Calculated properties

## Ba2Rh3 in Cmce
r²SCAN results
absorption cross section per unit volume of a small sphere in water from 400 to 700 nm: 16 μm²/μm³
absorption cross section per unit volume of a small sphere in water from 700 to 1350 nm: 4.1 μm²/μm³

## monoclinic Y$_{2}$Ru$_{2}$Sn in C2/c
r²SCAN results
V$_{zz}$(Sn): -14.2 ×10²¹ V/m²
quadrupole asymmetry parameter for tin: 0.06

## rhombohedral Rb$_{2}$Pb(OH)$_{6}$ in R$\bar{3}$
r2SCAN shifted to the HSE06 gap results
static refractive index n(0): 1.70
electronic part of the relative permittivity (ε$_{el}$): 2.88
real refractive index (589 nm): 1.73
optical birefringence (λ → ∞): 0.006
Δn(589 nm): 0.007
ν$_{d}$: 30

## orthorhombic Ba$_{2}$Au$_{3}$Sn in Pmm2
r²SCAN results
ε$_{2}$^inter(0.5 eV): 26
ε$_{2}$^inter(0.75 eV): 26
ε$_{2}$^inter(1 eV): 30
ε$_{2}$^inter(1.25 eV): 22
ε$_{2}$^inter(1.5 eV): 16
ε$_{2}$^inter(2 eV): 11

## tetragonal La$_{2}$MgRuC in P4/mmm
r²SCAN results
resistivity–mean free path product along the worst axis: 21.0 ×10⁻¹⁶ Ω m²

## K2Ca3Si3O10 in P-1
r²SCAN results
energy offset between the first and second valence bands: 0.13 eV

## monoclinic CrTa$_{2}$SeS$_{5}$ in Cm
r2SCAN+rVV10 results
NN Cr–S separation: 2.40 Å
NN Ta–S separation: 2.45 Å
NN Cr–Se separation: 2.53 Å

## orthorhombic SrLu$_{2}$S$_{4}$ in Pnma
r²SCAN results
elastic constant C$_{44}$: 46.3 GPa
elastic constant C$_{55}$: 31.6 GPa
elastic constant C$_{66}$: 35.7 GPa